DFT results

When a neutral missing Al atom (V_Al) (site 4 of 4) in monoclinic GaAl4B3N8 (space group #8) (periodic cell with 32 atoms) is calculated with r2SCAN+D4, the net spin moment of the cell is 3 μB and the largest spin moment on one atom is 0.590 μB.
When a neutral C-on-Au antisite (C_Au) in tetragonal KAuC2 (space group #123) (periodic cell with 32 atoms) is calculated with DFT (LDA), the net spin moment of the cell is 1 μB and the largest spin moment on one atom is 0.279 μB.
We ran DFT-PBEsol on a C-for-S substitution (C_S) in cubic Ag4TeO4S (space group #198) (1 out of 4) (remark: doubtful: the moment doesn't fit the electron count, so bands are partly filled on this k-mesh) and found that its net spin moment of the cell is 0.504 μB and its largest spin moment on one atom is 0.036 μB.
When a Ni-for-Ir substitution (Ni_Ir) in cubic NaPbIrH6 (space group #216) (1 out of 4) is calculated with DFT-r2SCAN (remark: doubtful: the moment doesn't fit the electron count, so bands are partly filled on this k-mesh), the net spin moment of the cell is 0.852 μB and the largest spin moment on one atom is 0.357 μB.
When a neutral C vacancy (site 4 of 6) in HfTi3Si2C6 (space group P3m1) (48-atom cell) is calculated with DFT-r2SCAN (remark: doubtful), the net spin moment of the cell is 0.377 μB and the largest spin moment on one atom is 0.117 μB.
We ran DFT-PBEsol on a Rh-for-Lu substitution (Rh_Lu) in monoclinic lutetium vanadate (space group #15) (1 out of 4) and found that its net spin moment of the cell is 3.987 μB and its largest spin moment on one atom is 2.439 μB.
We ran r2SCAN+rVV10 on an As-for-W substitution (As_W) in monoclinic barium tungsten oxide (space group #15) (1 out of 4) and found that its net spin moment of the cell is 1 μB and its largest spin moment on one atom is 0.207 μB.
We ran DFT-r2SCAN on a neutral missing Cd atom (V_Cd) in tetragonal ordered RbMg0.5Cd0.5F3 (space group #123) (periodic cell with 40 atoms) (remark: doubtful) and found that its net spin moment of the cell is 1.997 μB.